Computed values

NbNI in Pmmn, no. 59
functional: r²SCAN+D3
ρ: 5.89 g/cm3
decomposition energy (negative if stable): 70 meV per atom
DOS at the Fermi level: 0.26 per eV per atom

GdRh2GeSi in I4mm
functional: r2SCAN
largest atomic magnetic moment: 7.14 μB
magnetisation μ_0M: 0.00 T
absolute DOS spin polarization at E_F: 0.0 %
energy of the lowest non-ferromagnetic order relative to the ferromagnetic state: -29 meV per magnetic atom

Tl2HgGeTe4 in I-42m
functional: r²SCAN+rVV10
B_0: 28 GPa

CrTiO₃ in Cmmm, no. 65
functional: r²SCAN+U
magnetic moment per atom: 0.00 Bohr magnetons per atom

YPtIn in Pnma, no. 62, without spin polarization
functional: r2SCAN
ρ: 10.13 g/cm3
atomization energy per atom: 5.17 eV atom⁻¹
DOS at the Fermi level: 0.49 per eV per atom

NpSI in Pmmn, no. 59
functional: r²SCAN+rVV10
magnetic moment per atom: 0.00 Bohr magnetons per atom

Rb₆V₁₁O₂₈ in Pm, no. 6
functional: r²SCAN+U
E_form: -2.43 eV atom⁻¹

Bi4Se3S3 in Pmc21
functional: HSE06
computed energy gap: 1.70 eV